| Formula | Symmetry | Case | Method | Remark | Result |
|---|---|---|---|---|---|
| B4Ti3 | Immm, #71 | - | LDA | - | density of states within about 0.4 eV of the Fermi level 0.425 states/eV per atom |
| Ac2H4S2Sr | I4/mmm, #139 | - | r²SCAN | - | energy of formation -1.43 eV per atom |
| AsLi6Sb | P-6m2, #187 | (11-20) facet, 11.2 Å thick layer | mBEEF | - | electron affinity 3.19 eV |
| CaCu2Zn3 | P6/mmm, #191 | neutral calcium vacancy, 36 atoms per supercell, pure elements as reference | WC | doubtful: it includes the strain energy of another functional's geometry | defect formation energy 3.82 eV |
| GeTi2 | I4/mmm, #139 | (001) facet, 7.1 Å thick layer | r2SCAN+SOC | - | work function 3.51 eV |
| Te2O3ClF | P1 | - | HSE06+D3 | - | computed band gap 4.10 eV |
| AuNiSn4 | P4/mmm, #123 | (101) facet, 11.2 Å thick layer | HSE | - | work function 4.22 eV |
| Ni2SnU2 | P4/mbm, #127 | - | GGA-PBEsol | - | density of states within about 0.2 eV of the Fermi level 1.687 states/eV per atom; spin polarisation near the Fermi level 53.29 %; largest spin moment on one atom 0.718 μB |
| MoN2Zr | Pnma, #62 | substitutional oxygen on the nitrogen site (next to 3 Mo and 3 Zr), 1 out of 16 | HSE | - | density of states within about 0.4 eV of the Fermi level 0.183 states/eV per atom |
| 2H-BaNiO3 | - | substitutional molybdenum on the nickel site, 1 out of 6 | vdW-DF | - | net spin moment of the cell 2 μB; largest spin moment on one atom 0.636 μB |
| B3C4Lu4 | P2/m, #10 | - | HSE | doubtful: the cells may differ in a second way, such as a distortion that only some of them made, so their differences needn't come from the stated change | density of states within about 0.4 eV of the Fermi level 0.136 states/eV per atom |
| Pt2RhSc | P4/mmm, #123 | neutral scandium vacancy, calculated in a cell of 32 atoms | GGA-PBEsol | - | density of states within about 0.4 eV of the Fermi level 0.853 states/eV per atom |